Simulation summary

CsLaO2 (space group No. 164) by r²SCAN+rVV10 → mean atomic volume 22 Å3/atom
Sr2FeCrO6 (space group P1) by r²SCAN+U → net magnetization 0.0 μB/atom